Calculated properties

- (111)-oriented L12 TaRh3 surface, slab thickness = 17.8 Å: optB88-vdW density of electronic states g(E) within roughly 0.2 eV on either side of the Fermi level 0.743 states/eV per atom